Computed values

When the fcc Cu Σ13 (320)[001] symmetric tilt grain boundary containing Hf (1 solute atom per 0.69 nm²) is calculated with DFT-r2SCAN (remark: only its sign was checked against measurements), the change in ideal work of separation per segregant atom, Rice-Wang thermodynamic model, segregant at its most favourable site on either fracture surface (negative if embrittling) is 0.83 eV and the Δ(2γ_int), solute at its most stable site on either fracture surface is 0.19 J/m².